Simulation summary

compound  system  theory  remark  energy of removal at the most favourable site found, using surface ligands where any are needed [eV]
initially bare 4H-SiC(11-20), after adsorbing 14.9 HF per nm²  removal of one surface atom as SiF4(g), 1.07 nm² cell  RPBE//r²SCAN+rVV10  not checked against measurements; a rebuilt layer, which a real surface needn't reach; an upper bound  2.52
initially bare GaN(10-10), after adsorbing 8.1 F per nm²  removal of one surface atom as GaF3(g), 0.99 nm² cell  RPBE//r²SCAN+rVV10  not checked against measurements; a rebuilt layer, which a real surface needn't reach; an upper bound  3.63
Si(111), with one OH on each top Si atom, after replacing 0.9 OH per nm² by F  removal of one surface atom as SiF(g), 1.15 nm² cell  rev-vdW-DF2//r²SCAN+rVV10  not checked against measurements; an upper bound  5.56
dimerized Ge(100)-(2×1) surface with one H per dimer atom, after 12.5 O/nm² are adsorbed  removal of one surface atom as Ge(g), in-plane supercell area: 1.28 nm2  RPBE//r²SCAN+rVV10  not checked against measurements; a rebuilt layer, which a real surface needn't reach; an upper bound  5.28